Crystal	System	Theory	Remark	Result
bare Mo(110) substrate	ordered monolayer of the sulfonic acid C10H5F17O3S (R-SO3H → RSO3* + ½ H2, R = 1H,1H,2H,2H-perfluorodecyl)	rev-vdW-DF2	this kind of calculation missed its lab check	packing density with the lowest energy per molecule (out of 2.38, 2.86 and 3.58) 3.58 molecules/nm²
bare Pt(111) substrate	ordered monolayer of the amine C4H11N (R-NH2 → RNH2*, R = butyl)	optB88-vdW on rev-vdW-DF2 geometries	this kind of calculation missed its lab check	packing density with the lowest energy per molecule (out of 3.75, 4.28 and 5) 3.75 molecules/nm²
clean rutile SnO$_2$ (110) surface	ordered monolayer of C6H6O (R-OH → RO* + H*, R = phenyl, H* on a surface anion)	BEEF-vdW on rev-vdW-DF2 geometries	this kind of calculation missed its lab check; sensitive to the slab's thickness	packing density with the lowest energy per molecule (out of 2.33, 3.11 and 4.66) 2.33 molecules/nm²
hydroxylated wurtzite ZnO(0001), with 5.6 bridging OH per nm²	ordered monolayer of the aminosilane C10H17NSi (O-H* + R-SiMe2(NMe2) → O-SiMe2R* + HNMe2, R = phenyl)	r2SCAN+rVV10 on rev-vdW-DF2 geometries	this kind of calculation missed its lab check; the polar slab has an unscreened field; at one density or more, includes a rearrangement of the surface	packing density with the lowest energy per molecule (out of 2.22 and 2.77) 2.22 molecules/nm²
bare NiAl(110)	ordered monolayer of the amine C10H6F17N (R-NH2 → RNH2*, R = 1H,1H,2H,2H-perfluorodecyl)	optB88-vdW on rev-vdW-DF2 geometries	this kind of calculation missed its lab check	packing density with the lowest energy per molecule (out of 2.47, 2.89 and 3.46) 2.89 molecules/nm²
bare Ag(111) substrate	ordered monolayer of the alcohol C4H10O (R-OH → RO* + ½ H2, R = butyl)	BEEF-vdW on rev-vdW-DF2 geometries	this kind of calculation missed its lab check	packing density with the lowest energy per molecule (out of 3.97, 4.63 and 5.56) 4.63 molecules/nm²
bare WC(0001), ending in W	ordered monolayer of the carboxylic acid C7H6O2 (R-COOH → RCOO* + ½ H2, R = phenyl)	r2SCAN+rVV10 on rev-vdW-DF2 geometries	this kind of calculation missed its lab check; at one density or more, a carboxylate has bent over, and binds through its carbon too; at one density or more, a ring has leant over, and binds through its carbons	packing density with the lowest energy per molecule (out of 3.42, 3.9 and 4.55) 3.90 molecules/nm²
bare Au(111)	ordered monolayer of the carboxylic acid C3H6O2 (R-COOH → RCOO* + ½ H2, R = ethyl)	optB88-vdW on rev-vdW-DF2 geometries	this kind of calculation missed its lab check; without the herringbone reconstruction	packing density with the lowest energy per molecule (out of 3.92, 4.58 and 5.49) 4.58 molecules/nm²
unfunctionalized TiN(100)	ordered monolayer of the thiol C12H23F3S (R-SH → RS* + ½ H2, R = 12,12,12-trifluorododecyl)	r2SCAN+rVV10 on rev-vdW-DF2 geometries	this kind of calculation missed its lab check	packing density with the lowest energy per molecule (out of 3.2, 3.74 and 4.48) 4.48 molecules/nm²
clean rutile GeO$_2$ (110) surface	ordered monolayer of the alcohol C18H38O (R-OH → RO* + H*, R = octadecyl, H* on a surface anion)	r2SCAN+rVV10 on rev-vdW-DF2 geometries	this kind of calculation missed its lab check; sensitive to the slab's thickness; at one density or more, protons moved, so the layer isn't quite the equation's product	packing density with the lowest energy per molecule (out of 2.8, 3.74 and 4.2) 2.80 molecules/nm²
pristine anatase TiO$_2$(101)	ordered monolayer of the phosphonic acid C11H23O3P (R-PO(OH)2 → RPO3H* + H*, R = undec-10-enyl, H* on a surface anion)	optB88-vdW on rev-vdW-DF2 geometries	this kind of calculation missed its lab check; at one density or more, protons moved, so the layer isn't quite the equation's product	packing density with the lowest energy per molecule (out of 2.58, 3.45 and 5.17) 2.58 molecules/nm²
bare Ni(111) substrate	ordered monolayer of the thiol C12H23F3S (R-SH → RS* + ½ H2, R = 12,12,12-trifluorododecyl)	optB88-vdW on rev-vdW-DF2 geometries	this kind of calculation missed its lab check	packing density with the lowest energy per molecule (out of 3.21, 3.85 and 4.81) 3.21 molecules/nm²
bare monoclinic ZrO2(-111)	ordered monolayer of the thiol C11H22S (R-SH → RS* + H*, R = undec-10-enyl, H* on a surface anion)	rev-vdW-DF2	this kind of calculation missed its lab check; at one density or more, protons moved, so the layer isn't quite the equation's product	packing density with the lowest energy per molecule (out of 2.25 and 4.51) 2.25 molecules/nm²